Q: What does PBE0-D3(BJ) on r2SCAN+rVV10 geometries give for the reaction Si-CH3 + CH3OH → Si-OCH3 + CH4 of one molecule with one Si-CH3 bond in Si36N22C28H54 model of a-SiCN:H at 39 at% H (local environment of one bond selected as typical: 1.87 Å long, 1 H and 3 C on the attacked Si, 3 H and 1 Si on the outgoing C, whose other bonds lie at 105°, 113° and 114° to it) (remark: not checked against measurements; the glass is a bond-switching model)?
A: The energy of the pre-reaction complex relative to the gas-phase molecule and the bare glass is -0.66 eV.